Calculated properties

wurtzite AlN with Mg on 16.7% of the cation sites and Ta on 8.33% of the cation sites, (0001) film at +3% biaxial strain, one quasi-random Al36Mg8Ta4N48 cell by DFT (PBEsol) (remark: not checked against measurements) → longitudinal acoustic velocity along c (open circuit) 7.91 km/s
wurtzite AlN with 16.7% Mg and 16.7% Ti on the cation sublattice, (0001) film, in-plane biaxial strain 0%, a single quasi-random Al<sub>32</sub>Mg<sub>8</sub>Ti<sub>8</sub>N<sub>48</sub> configuration by DFT (r2SCAN) (remark: not checked against measurements) → longitudinal acoustic velocity along c (open circuit) 9.40 km/s
wurtzite Al0.75Sc0.25N with In on 8.33% of the cation sites, stress-free, one quasi-random Al32Sc12In4N48 cell by DFT (LDA) → longitudinal acoustic velocity along c (open circuit) 8.56 km/s
wurtzite GaN with Y on 8.33% of the cation sites, (0001) film at +3% biaxial strain, one quasi-random Ga44Y4N48 cell by DFT (LDA) (remark: not checked against measurements) → longitudinal acoustic velocity along c (open circuit) 7.28 km/s
wurtzite-type GaN, (0001) film, biaxial in-plane strain of +1% by r2SCAN+rVV10 (remark: not checked against measurements) → longitudinal acoustic velocity along c (open circuit) 8.04 km/s
lutetium-doped wurtzite GaN (33.3% of cation sites), σ = 0, single SQS configuration, Ga<sub>32</sub>Lu<sub>16</sub>N<sub>48</sub> by DFT (LDA) (remark: not checked against measurements) → longitudinal acoustic velocity along c (open circuit) 5.66 km/s
wurtzite AlN with Sc on 16.7% of the cation sites, (0001) film at -1% biaxial strain, one quasi-random Al40Sc8N48 cell by DFT (r2SCAN) (remark: not checked against measurements) → longitudinal acoustic velocity along c (open circuit) 10.11 km/s
B4 Al<sub>0.67</sub>Sc<sub>0.33</sub>N with 2.08% As occupancy of the anion site, σ = 0, single SQS configuration, Al<sub>32</sub>Sc<sub>16</sub>N<sub>47</sub>As by r2SCAN+rVV10 → longitudinal acoustic velocity along c (open circuit) 8.80 km/s
AlN in the wurtzite structure with 12.5% Mg and 12.5% Hf cation substitution and sequential dopant filling of adjacent basal planes, fully relaxed Al<sub>36</sub>Mg<sub>6</sub>Hf<sub>6</sub>N<sub>48</sub> supercell by DFT (PBEsol) → longitudinal acoustic velocity along c (open circuit) 8.48 km/s
wurtzite AlN with 16.7% Zn and 16.7% Hf on the cation sublattice, (0001) film, in-plane biaxial strain -1%, a single quasi-random Al<sub>32</sub>Zn<sub>8</sub>Hf<sub>8</sub>N<sub>48</sub> configuration by DFT (PBEsol) (remark: not checked against measurements) → longitudinal acoustic velocity along c (open circuit) 7.46 km/s
wurtzite-structure AlN with 6.25% cation-site occupancy by silicon and 2.08% charge-compensating metal-site vacancies, (0001) film, in-plane biaxial strain +2%, a single quasi-random Al<sub>44</sub>Si<sub>3</sub>N<sub>48</sub> configuration by DFT (LDA) (remark: not checked against measurements) → longitudinal acoustic velocity along c (open circuit) 10.35 km/s
indium-doped wurtzite GaN (8.33% of cation sites), (0001) film, in-plane biaxial strain -1%, a single quasi-random Ga<sub>44</sub>In<sub>4</sub>N<sub>48</sub> configuration by DFT (PBEsol) (remark: not checked against measurements) → longitudinal acoustic velocity along c (open circuit) 7.83 km/s